DFT (PBEsol) gives Sn migration along a Σ3 [1-10](112) symmetric tilt boundary of bcc-Mo (remark: the same calculation in r2SCAN missed its lab check) a migration energy of the substitutional tin–molybdenum vacancy complex along [1-10] of 1.75 eV and a migration energy of the substitutional tin–molybdenum vacancy complex along [11-1] of 1.46 eV.